Computed values

At the r2SCAN+rVV10 level, BaAg2SnS4 (I222) shows a net moment of 0.00 μB/atom.

According to r²SCAN, CGa3N3Si (Pmn21, No. 31) has a net moment of 0.00 μB/atom.

According to r²SCAN, Ge2Pd5Tb2 (P4/mmm, No. 123) (remark: 4f moments left out) has a net moment of 0.00 μB/atom.

According to GGA-PBEsol, Ga2LaRh2 (P4/nmm, No. 129) has a net moment of 0.00 μB/atom.

At the r2SCAN+rVV10 level, AlKTe2 (I4/mcm, No. 140) shows a net moment of 0.00 μB/atom.

According to GGA-PBEsol, Mg31Ru32SbP32 (Cm) has a net moment of 0.00 μB/atom.

According to HSE, P14SnZn (Pnma, No. 62) has a net moment of 0.00 μB/atom.

According to r²SCAN, HfN8Zr7 (Fm-3m, No. 225) has a net moment of 0.00 μB/atom.

According to r²SCAN, B20 RhSi (P213) has a net moment of 0.00 μB/atom.

According to r2SCAN+rVV10, Ir3S8 (R-3, No. 148) has a net moment of 0.00 μB/atom.

According to r²SCAN, Lu2CSe (P63/mmc) has a net moment of 0.00 μB/atom.

According to r2SCAN+D4, P3Tb4 (R-3m, No. 166) (remark: 4f moments left out) has a net moment of 0.00 μB/atom.